| compound | space group | functional | rigidity modulus [GPa] | Young's modulus E [GPa] |
|---|---|---|---|---|
| rhombohedral Tl₂YScTe₄ | R3̄m | r2SCAN+rVV10 | 23 | 57 |
| phenakite-type LiZnAsO₄ | - | r²SCAN | 27 | 73 |
| tetragonal Tm₃MgPt₁₂ | P4/mmm | r²SCAN | 82 | 216 |
| monoclinic LuHfO₃Br | P2₁/c | r²SCAN | 30 | 75 |